First-principles data

β-Si3N4(0001) with 6.0 NH2 and 6.0 NH per nm², C atom (in C3H9HfO3; bonded to 3 H and O; one of 3 alike) of the adsorbed product of the step N-H* + Hf(OMe)4 → N-Hf(OMe)3* + MeOH, coverage 0.67 per nm² by PBEsol ΔSCF on r²SCAN+rVV10 geometries (remark: not checked against measurements; the product may have lower forms) => E_b(C 1s) − E_b(1s of C bonded to 3 H and O in gaseous Hf(OMe)4) -1.98 eV
pristine TiN(100), reaction MoCp2H2 → MoH2(C5H5)* + C5H5* (MoCp2H2 = bis(cyclopentadienyl)dihydridomolybdenum) at a full inhibitor layer of acetic acid (bound by AcOH → C2H3O2* + ½ H2; 5.6 per nm²), 1.78 nm² slab cell, gas phase at 10 Pa by transition-state theory on rev-vdW-DF2//r²SCAN+rVV10 (remark: not checked against measurements; from a constrained structure, not a true saddle; with estimated vibrations) => log10 of the forward rate constant from the adsorbed state (s⁻¹) at 250 °C -34.6
the gas-phase dissociation SbFCl2⁺ → SbCl2⁺ + F by ωB97M-V//ωB97X-D3(BJ) (remark: not checked against measurements) => energy of dissociation at 0 K 2.20 eV
Al3 N4 Y1 [Cm, monoclinic], Co_Y center, alloy with an ordered atomic arrangement by DD-RSH-CAM (remark: this method missed its lab check on levels) => PL band width W(300 K) for hole capture by the -1 state 0.61 eV
zinc-blende boron phosphide [F-43m, cubic], La_B center by DD-RSH-CAM => nearest-neighbour La–P distance, charge state +1 2.50 angstrom, displacement of La from the lattice site in charge state +1 0.82 angstrom, nearest-neighbour La–P distance, charge state 0 2.56 angstrom, displacement of La from the lattice site in charge state 0 0.83 angstrom
gas-phase dissociative electron attachment e⁻ + 4-FC6H4NH2 → C6H6N (SMILES Nc1cc[c]cc1) + F⁻, parent molecule: 4-fluoroaniline by ωB97M-V//ωB97X-D3(BJ) (remark: not checked against measurements) => thermochemical reaction threshold ΔE(0 K) 2.17 eV
wurtzite gallium nitride [P63mc, hexagonal], Ru_Ga center, spin magnetic moments of 1 and 0 μB in charge states +2 and +1, respectively by r2SCAN (remark: such values missed their lab check) => emission FWHM at 0 K for electron capture in charge state +2 0.39 eV
gaseous Ir(MeCp)(CO), name: carbonyl(methylcyclopentadienyl)iridium by PBE0-D3(BJ)//ωB97X-D3(BJ) (remark: not checked against measurements) => negative-ion vertical detachment energy 1.69 eV
monoclinic gallium(III) oxide, Sb_Ga center, octahedral Ga site, neutral charge state, defect concentration 1 × 10²⁰ cm⁻³ by r²SCAN + T-matrix and Boltzmann transport (remark: this method missed its lab check; the longest shear waves are probably too slow) => mean phonon-defect scattering rate at 1 THz (mass perturbation only) 0.048 ns⁻¹
titanium–molybdenum neutral-atom pair in isolation, interaction energy as a fraction of the bare internuclear repulsion, lowest state identified by scalar-relativistic r²SCAN (remark: not checked against measurements) => Coulomb screening factor for atoms 0.6 Å apart 0.0404, Coulomb screening factor for atoms 0.7 Å apart 0.0276, Coulomb screening factor for atoms 0.8 Å apart 0.0180
amorphous In-Ga oxide (In:Ga = 3:1), Ga atom (with a share of the trapped electrons; neighbours O at 1.83, 1.91 and 1.93 Å; nearest metal In at 2.75 Å; 2.83 Å from the defect) at interstitial H (charge -1; as a hydroxyl; nearest metals In at 2.6 Å, Ga at 2.8 Å, Ga at 2.8 Å, In at 2.9 Å and Ga at 3.0 Å) by r2SCAN (remark: a learned potential made the glass; it may ionize in a larger cell; metals trap two of the electrons, and in HSE06 such forms are almost never as stable as charge +1) => change in atomic-sphere s occupancy Δn_s (same atom, with the defect minus without) 0.07
Ru(0001) under 1.5% of biaxial compression by PBEsol => E_vac − E_F 5.2 eV
the gas-phase dissociative electron attachment e⁻ + MoH2Cl → MoHCl⁻ + H by B2GP-PLYP-D3(BJ)//ωB97X-D3(BJ) (remark: not checked against measurements) => thermochemical reaction threshold ΔE(0 K) 0.66 eV
T-phase (P42/nmc) HfO2 (101) film with 6 layers of metal ions and vacuum on both sides, indexed on a 3.6 × 3.6 × 5.2 Å cell, bare, doped with 1 Ti for Hf per 45 Å² cell, dopants in the outermost cation layer by PBEsol on r²SCAN+rVV10 geometries (remark: not checked against measurements; includes the doped film's leaving its phase) => solution energy with chemical potentials set by rutile TiO2 and m-HfO2 -0.675 eV per Ti, dopant-induced shift in the vacuum-level step ΔE_vac (dopant side minus far side) 2.19 eV
Si(100) slab with F surface coverage of 16.9 atoms per square nanometre, built from the bare p(2×2) surface with buckled dimers, reaction F(g) → F(surface), cell area 1.18 nm² by HSE06//r²SCAN+rVV10 (remark: r2SCAN+rVV10 missed its lab check on metals; a rebuilt layer, which a real surface needn't reach) => avg. reaction energy, zero to current coverage -5.12 eV
ZrN (zirconium nitride) [Fm-3m, cubic], [100] tensile deformation with full transverse and shear relaxation by r2SCAN (remark: past the first instability in r2SCAN) => minimum eigenvalue of the acoustic tensor at 10% tensile strain 69.2 GPa
a free-standing (101) film of 4 cation layers cut from anatase (I41/amd) TiO2, 2×1 cell, with 2 HCl taken up on each face per 39 Å² cell by LDA on r²SCAN+rVV10 geometries (remark: not checked against measurements; sensitive to the arrangement of H) => magnitude of the vacuum-level offset between the two faces 0.00 eV
MoOCl4* → MoCl4* + O* on Mo(110) precovered with 8.0 Cl/nm², A = 1.12 nm² by rev-vdW-DF2 (remark: this method missed its lab check on clean surfaces' barriers; the layer rearranges into a higher form than its reference, and a lower one may exist; any barrier to entering the layer is left out) => transition-state energy referenced to the vapour-phase reactant -0.87 eV
splitting of the Ge-Ge bond by aqueous F⁻ in the Ge(GeH3)3-GeH3 cluster representing germanium, 3 extra explicit H2O, [etchant] = 1 M, direct route, no adduct by B3LYP-D4/C-PCM (remark: this method missed its lab check; ωB97M-V's barriers for Ge and SiGe are far above those from measured etch rates) => free-energy increase ΔG at 25 °C between the two states identified by ωB97M-V as setting the barrier 176.6 kJ/mol
amorphous 10:1:1 indium-gallium-zinc oxide, O atom (bonded to 4 In; 3.30 Å from the defect) at an O vacancy (charge +2; the missing O was bonded to 3 In; nearest metals In at 1.9 Å, In at 2.2 Å, In at 2.6 Å, In at 3.5 Å and In at 3.7 Å) by r2SCAN (remark: not checked against measurements; a learned potential made the glass; the structure isn't a minimum in HSE06; includes a lasting rearrangement of the glass; without the cell's charged background, about 0.2 eV higher per unit of positive charge; with the core hole its sign may differ) => O 1s binding energy shift without final-state effects, relative to the O average in the defect-free film 0.24 eV, change in the atom's initial-state O 1s binding energy on introducing the defect 0.04 eV
Cu1 Sb3 Ti5 [P63/mcm, hexagonal], at the r2SCAN equilibrium geometry by LAK => ballistic conductance per unit area across the (0001) plane 0.427 ×10¹⁵ S/m², ballistic conductance per unit area across the (10-10) plane 0.255 ×10¹⁵ S/m², ballistic conductance per unit area across the (11-20) plane 0.259 ×10¹⁵ S/m², ballistic conductance per unit area across the (10-11) plane 0.382 ×10¹⁵ S/m²
formation of Mo(HI)(NH)* from Mo(NH2)I* on the Mo/N-terminated (001) surface of β-Mo2N by RPBE//rev-vdW-DF2 (remark: this method puts whole depositions too far uphill; the program warned about an electronic state) => reaction energy at infinite separation of the adsorbed species 2.41 eV
Mn_Mo–V_Se complex in free-standing monolayer 2H-MoSe2 by dielectric-dependent range-separated hybrid r²SCAN => thermodynamically stable charge state with the Fermi level at mid-gap 0.00 e, upper end of the range of stable charges 1 e, lower end of the range of stable charges -1 e
zinc-blende GaP [F-43m], B migration by the interstitial mechanism, path: the lowest for long-range travel, charge +1 by r2SCAN (remark: not checked against measurements) => lowest principal component of the activation elastic dipole tensor, transition state minus the orientation average of the ground state (positive if the crystal expands) -6.0 eV, intermediate principal component of the activation elastic dipole, saddle point minus orientation-averaged ground state (positive if it expands the crystal) -2.0 eV, highest principal value of the activation elastic dipole tensor (saddle point minus orientation-averaged ground state, positive for expansion) 0.3 eV